First-principles data

r2SCAN + SOC predicts that Ba10LaBi9O30 in P-1 has an energy separation of the spin-split valence bands of 0.00 meV, a linear spin-splitting coefficient for holes of 0.00 eV Å, a spin-orbit-induced spin splitting in the conduction band of 0.00 meV and a spin-splitting coefficient α for conduction electrons of 0.00 eV Å.
r2SCAN + SOC gives rhombohedral Rb2GeTe3O12 in R-3m an energy separation of the spin-split valence bands of 0.00 meV, a linear spin-splitting coefficient for holes of 0.00 eV Å, a spin-orbit-induced spin splitting in the conduction band of 0.00 meV and a spin-splitting coefficient α for conduction electrons of 0.00 eV Å.
r2SCAN + SOC predicts that orthorhombic ordered ZnI0.5Br1.5 in Pmm2 has an energy separation of the spin-split valence bands of 0.00 meV, a linear spin-splitting coefficient for holes of 0.08 eV Å, a spin-orbit-induced spin splitting in the conduction band of 0.00 meV and a spin-splitting coefficient α for conduction electrons of 0.07 eV Å.
r2SCAN + SOC predicts that hexagonal K2Rb4SbAs in P-6m2 has an energy separation of the spin-split valence bands of 74 meV and a spin-orbit-induced spin splitting in the conduction band of 0.00 meV.
r2SCAN + SOC predicts that tetragonal Pb3BaCl8 in I4/mmm has an energy separation of the spin-split valence bands of 0.00 meV, a linear spin-splitting coefficient for holes of 0.00 eV Å, a spin-orbit-induced spin splitting in the conduction band of 0.00 meV and a spin-splitting coefficient α for conduction electrons of 0.00 eV Å.
r2SCAN + SOC predicts that monoclinic C12H12AgNO3S in P2_1 has an energy separation of the spin-split valence bands of 5 meV and a spin-orbit-induced spin splitting in the conduction band of 0.00 meV.
r2SCAN + SOC gives triclinic C11H16N4O in P-1 an energy separation of the spin-split valence bands of 0.00 meV, a linear spin-splitting coefficient for holes of 0.00 eV Å, a spin-orbit-induced spin splitting in the conduction band of 0.00 meV and a spin-splitting coefficient α for conduction electrons of 0.00 eV Å.
r2SCAN + SOC gives type-II clathrate Ge in Fd-3m an energy separation of the spin-split valence bands of 0.00 meV, a linear spin-splitting coefficient for holes of 0.00 eV Å, a spin-orbit-induced spin splitting in the conduction band of 0.00 meV and a spin-splitting coefficient α for conduction electrons of 0.00 eV Å.
r2SCAN + SOC predicts that monoclinic Ga4Hg11As4Br16 in C2/m has an energy separation of the spin-split valence bands of 0.00 meV, a linear spin-splitting coefficient for holes of 0.00 eV Å, a spin-orbit-induced spin splitting in the conduction band of 0.00 meV and a spin-splitting coefficient α for conduction electrons of 0.00 eV Å.
r2SCAN + SOC predicts that hexagonal Zn3LuN3 in P6_3/mmc has an energy separation of the spin-split valence bands of 0.00 meV, a linear spin-splitting coefficient for holes of 0.00 eV Å, a spin-orbit-induced spin splitting in the conduction band of 0.00 meV and a spin-splitting coefficient α for conduction electrons of 0.00 eV Å.
r2SCAN + SOC gives Cs2LiBiCl6 in Fm-3m an energy separation of the spin-split valence bands of 0.00 meV, a linear spin-splitting coefficient for holes of 0.00 eV Å, a spin-orbit-induced spin splitting in the conduction band of 0.00 meV and a spin-splitting coefficient α for conduction electrons of 0.00 eV Å.
r2SCAN + SOC predicts that orthorhombic AuBiO3 in Cmcm has an energy separation of the spin-split valence bands of 0.00 meV, a linear spin-splitting coefficient for holes of 0.00 eV Å, a spin-orbit-induced spin splitting in the conduction band of 0.00 meV and a spin-splitting coefficient α for conduction electrons of 0.00 eV Å.
r2SCAN + SOC predicts that monoclinic Bi2Se3 (bismuth selenide) in P2_1/m has an energy separation of the spin-split valence bands of 0.00 meV, a linear spin-splitting coefficient for holes of 0.00 eV Å, a spin-orbit-induced spin splitting in the conduction band of 0.00 meV and a spin-splitting coefficient α for conduction electrons of 0.00 eV Å.
r2SCAN + SOC predicts that K2TlAlO4 in I-4 has an energy separation of the spin-split valence bands of 22 meV and a spin-orbit-induced spin splitting in the conduction band of 0.00 meV.
r2SCAN + SOC gives monoclinic ICl (iodine monochloride) in P2_1/c an energy separation of the spin-split valence bands of 0.00 meV, a linear spin-splitting coefficient for holes of 0.00 eV Å, a spin-orbit-induced spin splitting in the conduction band of 0.00 meV and a spin-splitting coefficient α for conduction electrons of 0.00 eV Å.
r2SCAN + SOC predicts that triclinic Li2TeO3 (lithium tellurite) in P-1 has an energy separation of the spin-split valence bands of 0.00 meV, a linear spin-splitting coefficient for holes of 0.00 eV Å, a spin-orbit-induced spin splitting in the conduction band of 0.00 meV and a spin-splitting coefficient α for conduction electrons of 0.00 eV Å.
r2SCAN + SOC gives monoclinic KI2 in C2/m an energy separation of the spin-split valence bands of 0.00 meV, a linear spin-splitting coefficient for holes of 0.00 eV Å, a spin-orbit-induced spin splitting in the conduction band of 0.00 meV and a spin-splitting coefficient α for conduction electrons of 0.00 eV Å.
r2SCAN + SOC predicts that triclinic C16H17NO6 in P-1 has an energy separation of the spin-split valence bands of 0.00 meV, a linear spin-splitting coefficient for holes of 0.00 eV Å, a spin-orbit-induced spin splitting in the conduction band of 0.00 meV and a spin-splitting coefficient α for conduction electrons of 0.00 eV Å.
r2SCAN + SOC predicts that trigonal AgIrNa2H6 in P-3m1 has an energy separation of the spin-split valence bands of 0.00 meV, a linear spin-splitting coefficient for holes of 0.00 eV Å, a spin-orbit-induced spin splitting in the conduction band of 0.00 meV and a spin-splitting coefficient α for conduction electrons of 0.00 eV Å.
r2SCAN + SOC gives CaSb2S4 in C2 an energy separation of the spin-split valence bands of 0.00 meV, a linear spin-splitting coefficient for holes of 0.12 eV Å, a spin-orbit-induced spin splitting in the conduction band of 6 meV and a spin-splitting coefficient α for conduction electrons of 0.11 eV Å.
r2SCAN + SOC gives rhombohedral Sn3Li4O8 in R-3m an energy separation of the spin-split valence bands of 0.00 meV, a linear spin-splitting coefficient for holes of 0.00 eV Å, a spin-orbit-induced spin splitting in the conduction band of 0.00 meV and a spin-splitting coefficient α for conduction electrons of 0.00 eV Å.
r2SCAN + SOC predicts that monoclinic IrTeI in P2_1/m has an energy separation of the spin-split valence bands of 0.00 meV, a linear spin-splitting coefficient for holes of 0.00 eV Å, a spin-orbit-induced spin splitting in the conduction band of 0.00 meV and a spin-splitting coefficient α for conduction electrons of 0.00 eV Å.
r2SCAN + SOC predicts that monoclinic La3CsCBr6 in C2/m has an energy separation of the spin-split valence bands of 0.00 meV, a linear spin-splitting coefficient for holes of 0.00 eV Å, a spin-orbit-induced spin splitting in the conduction band of 0.00 meV and a spin-splitting coefficient α for conduction electrons of 0.00 eV Å.
r2SCAN + SOC gives monoclinic RhAg2TlCl8 in P2/m an energy separation of the spin-split valence bands of 0.00 meV, a linear spin-splitting coefficient for holes of 0.00 eV Å, a spin-orbit-induced spin splitting in the conduction band of 0.00 meV and a spin-splitting coefficient α for conduction electrons of 0.00 eV Å.